Calculated properties

With DD-PBE0 on HSE06 geometries, we obtain for substitutional N on the O site next to substitutional Cl on the O site (N_O–Cl_O) in α-aluminium oxide (charge +1, spin 1/2, about C1 symmetry, nucleus: Al with 4 O at 1.75 to 2.13 Å, 1 N at 2.02 Å and 1 Cl at 2.15 Å, 2.02 Å from the atom with the most spin) (remark: the isotropic part lacks core polarization) a ²⁷Al isotropic hyperfine coupling constant of 1.48 MHz and a b(²⁷Al) = (A∥ − A_iso)/2 of 2.92 MHz. Calculations on an N atom (in C8H26N4Zr; bonded to 2 C and Zr; one of 2 alike) of reacted Zr(NMe2)4 (turned into C8H26N4Zr (with H2 from the slab, on O)) on hydroxyl-covered anatase TiO2(001) with a terminal OH density of 4.7 × 10¹⁴ cm⁻² (coverage 0.78 per nm²) with r²SCAN ΔSCF on r²SCAN+rVV10 geometries (remark: its lab check passed, but had no case like this; the real surface's full reconstruction is left out; other products may be lower) yield a N 1s binding energy (referenced to the vacuum level of the adsorbate-free surface, calibrated to one measured line) of 403.13 eV. With optB86b-vdW, we obtain for a bilayer of MoSiGeN4 (N-Ge-N-Mo-N-Si-N from the bottom) on MoSiGeN4 (N-Si-N-Mo-N-Ge-N from the bottom) in AbBcBbA BcCaCcB stacking (sites lettered from the bottom, anions in capitals) (remark: not checked against measurements) a VBM energy with the top-side vacuum level set to zero of -5.207 eV and a CBM energy referenced to the top-surface vacuum level of -4.014 eV. With HSE06 hybrid DFT, we obtain for substitutional B on the Be site (B_Be) in wurtzite beryllium monoxide in P63mc, No. 186 (net spin 1 μB at charge -2 and 0 μB at charge -3, in a metastable form at charge -2) (remark: one charge is never the lowest (negative U); one vibration describes it poorly; such values missed their lab check) a Huang–Rhys factor in charge state -2, starting from the geometry of charge state -3 of 34, an effective mode energy in charge state -2, one-dimensional -2/-3 configuration coordinate of 66 meV, a Huang–Rhys factor in charge state -3, starting from the geometry of charge state -2 of 32, an effective mode energy in charge state -3, one-dimensional -2/-3 configuration coordinate of 72 meV and a full width at half maximum of the emission band at 0 K for hole capture at charge -3 of 0.72 eV. Calculations on substitutional Sc on the Si site next to substitutional Cl on the C site (Sc_Si–Cl_C) in 4H-carborundum in P63mc, No. 186 (4H polytype, charge +1, spin 1/2, on the quasi-cubic site of C and the quasi-cubic site of Si, about Cs symmetry) with PBEsol on HSE06 geometries yield a combined contribution of all carbon atoms to the net spin magnetisation of 0.27 electrons, a combined contribution of all chlorine atoms to the net spin magnetisation of 0.02 electrons, a combined contribution of all scandium atoms to the net spin magnetisation of 0.00 electrons and a combined contribution of all silicon atoms to the net spin magnetisation of 0.70 electrons. With rev-vdW-DF2, we obtain for HCOO adsorbed on the Rh(211) surface with 1.7 preadsorbed acetylacetonate ligands per nm² (1.78 nm² cell, acac: acetylacetonate) a sum of net atomic Bader charges over the adsorbate of -0.55 e, a change in work function due to adsorption of -0.04 eV and a harmonic ν_max of the adsorbate of 2931 cm^-1. With HSE06 hybrid DFT, we obtain for near-interface oxygen vacancy in a-La2O3/a-HfO2 (4.1 Å into the amorphous HfO2 from interface 2, at a site bonded to 3 Hf) (remark: one site in one model) a net spin moment of the cell at charge +1 of 1 μ_B, a minimum Hf–Hf distance across the vacancy (q = +1) of 3.55 Å and a highest Hirshfeld atomic spin density, on Hf, q = +1 of 0.28 μ_B. Calculations on NbN (niobium(III) nitride) in Fm-3m, No. 225 (under a constant hydrostatic pressure of 8 GPa, in tension along [111], other stresses relaxed, stress and strain counted from the hydrostatic state) with r2SCAN meta-GGA (remark: not checked against measurements; in r2SCAN the structure is unstable, or nearly so, even before it's strained; another distortion may set in much earlier; earlier instabilities weren't tested) yield a tensile σ_ideal (first true-stress peak) of 111.5 GPa and a critical engineering strain εc at peak tensile stress of 55 %. Calculations on cation-anion co-doped bulk AlN in the graphite-like hexagonal phase (sheets held planar, Si replacing 4.17% of cations and C replacing 4.17% of anions) (stress-free, one quasi-random Al46Si2C2N46 cell) with r²SCAN+rVV10 yield an effective coordination number of C of 4.6 and an average length of bonds to C of 1.929 Å. Calculations on WCl* dissociation into W* and Cl* on I-precovered, Si-terminated tetragonal WSi2(112) (4.8 I/nm²) (1.24 nm² cell) with harmonic transition-state theory on optB88-vdW//rev-vdW-DF2 (remark: the same calculation in rev-vdW-DF2 missed its lab check on clean surfaces' barriers; the surface itself rearranges; the layer rearranges into a higher form than its reference, and a lower one may exist; the saddle has no imaginary mode on a rigid slab) yield a log10 of the reverse rate constant in s⁻¹ at 300 °C, per site at unit coverages of 9.9. Calculations on one H2O molecule in amorphous CaMgSi2O6 (at one cell's bottleneck, in a ring of 3 Ca, 1 Mg, 2 Si and 6 O atoms, centred 1.14 Å from the nearest atom of the undisturbed glass, closest contact H to O 1.37 Å) with r²SCAN+rVV10 (remark: a learned potential made the glass; bonds of the glass change; for the intact gas, which may also react with the glass; a lower path may be missing) yield a hop length d over the migration barrier of 3.2 Å, a largest net host-atom displacement for the hop across the barrier of 1.5 Å, an energy barrier for that single jump from its higher-energy side at coarser settings of 1.04 eV and a hopping barrier for that one jump from its deeper minimum, using coarser settings of 1.86 eV. Calculations on F* on Ni/Si-terminated NiSi(010) (axes b < a < c, the most weakly bound atom of an adsorbed layer of 5.2 F atoms/nm² (3 per cell), with the others left on the surface, most stable site) with rev-vdW-DF2 yield a z(F) − z(top atoms of clean surface) of 1.54 Å, a shortest F–Si distance of 1.63 Å, a shortest distance from this fluorine atom to another fluorine atom of the layer of 2.82 Å and a Bader effective charge of F of -0.84 e. With GGA-PBEsol, we obtain for the band of the symmetric Ir-N stretch of N bonded to two C and two Ir (mixed with the skeletal bend at Si bonded to three C and Ir; one mode per cell) at the reacting site before the step SiMe3* → SiMe2* + Me* (earlier: SiMe3(NMe2) dissociates at its bond to NMe2) on clean Ir(111) (1.0 nm² cell) (remark: such values missed their lab check in r2SCAN+rVV10) a harmonic frequency of 312 cm^-1. With r²SCAN molecular dynamics, we obtain for one impact of a neutral 5 eV Cl atom on single WS2 sheet (incident along the normal, on a line that passes 0.49 Å from S at the top and 1.42 Å from W 1.6 Å below the top, slab at 0 K, depths below the host's highest atom, negative above it) (remark: one trajectory, not a mean) an instantaneous penetration depth of the projectile at 95.9 fs of -1.97 Å, an instantaneous penetration depth of the projectile at 115 fs of -2.59 Å and an instantaneous penetration depth of the projectile at 135.1 fs of -3.20 Å. With RPBE//r²SCAN+rVV10, we obtain for the etch step (*Ge)2(*GeH)Ge(OH) + HF(g) → (*Ge)(*GeH)GeF(OH) + *GeH (HF breaking the Ge-Ge back bond) on H-terminated Ge(100)-(2×1) (one H per dimer atom) (1.28 nm² cell) (remark: not checked against measurements) a reactant adsorption energy (negative if bound) of -0.31 eV and an energy change on forming the product from the separated reactants of 0.44 eV. Calculations on the reaction TaI5* → TaI4* + I* on Si-terminated TaSi2(10-12) precovered with 6.5 CH3 per nm² (1.53 nm² cell) with rev-vdW-DF2 (remark: this method missed its lab check on clean surfaces' barriers; the surface itself rearranges; an adsorbed state may be short-lived) yield a forward activation barrier from the adsorbed reactant of 0.28 eV.